- Mo3B2 [P4/mbm]: RPBE + Boltzmann transport (remark: the same calculation in r2SCAN missed its lab check) phonon-limited resistivity at 295 K (along a) 20.3 μΩ cm, phonon-limited resistivity at 295 K (along c) 31.5 μΩ cm, phonon-limited resistivity at 295 K (averaged over directions) 23.1 μΩ cm
- metal-insulator-metal stack of monoclinic (010) ZrO₂ with (001) TiN electrodes and an additional oxygen dose of 5.5 × 10¹⁴ atoms/cm², interstitial H (2.0 Å into the monoclinic ZrO2(010) from the electrode's outer plane; nearest its centre are H at 0.0 Å, O at 1.0 Å and O at 2.1 Å) in a stack: PBEsol on r2SCAN geometries (remark: atoms' shifts narrowly missed their lab check; one small model of the interface) initial-state O 1s binding-energy shift caused by the defect (mean over 2 atoms 3.5 Å from the defect's centre) 0.04 eV
- methylated a-SiO₂ (SiOCH model) with 2.8 Si-CH₃ and 1.4 OH per nm², reaction O-[C3H9Si]* + MoCl5 → O-MoCl4* + [C3H9Si]Cl at a full inhibitor layer of (dimethylamino)trimethylsilane (bound by SiMe3(NMe2) + H* → SiC3H9* + C2H7N; 0.7 per nm²), 1.45 nm² cell, gas at 10 Pa: transition-state theory on optB88-vdW//r2SCAN+rVV10 (remark: not checked against measurements; one patch of a glass that a learned potential made; the slab may have a lower form; with estimated vibrations) Arrhenius activation energy of the reaction from the adsorbed state (400 °C) 1.79 eV, log10 of the rate constant of the reaction from the adsorbed state in s⁻¹ (400 °C) -1.6, log10 of the reverse rate constant in s⁻¹ (400 °C) -1.3, log10 of the reaction probability per collision (400 °C) -13.8
- the gas-phase abstraction SiH(N(CH3)2)3 + H → Si(N(CH3)2)3 + H2: ωB97M-V//ωB97X-D3(BJ) Eckart tunneling factor at the highest transition state (100 °C) 1.7, Eckart tunneling factor at the highest transition state (200 °C) 1.4, Eckart tunneling factor at the highest transition state (300 °C) 1.3, Eckart tunneling factor at the highest transition state (400 °C) 1.2